DFT results

## MgScAu2 (P4/mmm)
DFT (PBEsol) results
energy of formation: -0.73 eV per atom

## wurtzite zinc(II) sulfide (P6₃mc, #186), shear strain of +4.5% between the [0001] and [11-20] directions
AM05 results
calculated smallest direct gap: 2.113 eV
observed: unstrained ZnS (2H, P63mc): band gap 3.91 eV (2 K, gap at Gamma)

## monoclinic copper germanium sulfide
hybrid DFT (HSE06) results
energy of formation: -0.44 eV per atom
observed: formation enthalpy -226 kJ/mol, or -0.39 eV/atom (298 K, EMF)

## Ac1 H1 Na1 Sb1 (P-6m2, #187), uniaxial strain ε = +2% along [0001]
DFT (PBEsol) results
remark: without LO-TO splitting
top optical phonon: 818 cm⁻¹

## As2 Ba1 Li4 (R-3m, #166)
DFT (PBEsol) results
remark: doubtful
static permittivity: 20.1

## Zn3AsCl3 (Pm)
DFT (r2SCAN) results
mean electron mass: 0.26 electron masses

## ordered Cd₀.₅Hg₀.₅Se (R3m, #160)
PET-MAD-S 1.6 (machine-learned potential) results
volume: 29.3 Å³ per atom

## Ta2 V1 (I4/mmm, #139)
PET-OMAD-S (machine-learned potential) results
volume: 16.1 Å³ per atom

## B1 Ca1 Pt3 (P4mm, #99)
r2SCAN+D3(BJ)-ATM results
energy of formation: -0.78 eV per atom

## indium(III) antimonide
DFT (r2SCAN) results
mean lattice thermal conductivity at 300 K: 16.70 W/(m K)
mean lattice thermal conductivity at 300 K with a single isotope of each element: 16.82 W/(m K)
observed: thermal conductivity 18 W/(m K) (1e+17 carriers per cm³, 273 K, n-type)

## Si2 Sn1 (I-4m2, #119), +2% biaxial strain parallel to (001), zero out-of-plane strain
hybrid DFT (HSE06) results
calculated band gap: 0.84 eV

## As2 Ga3 In1 Sb2 (Amm2, #38)
hybrid DFT (HSE06) results
lowest optical phonon at the zone centre (negative if imaginary): 40.09 cm⁻¹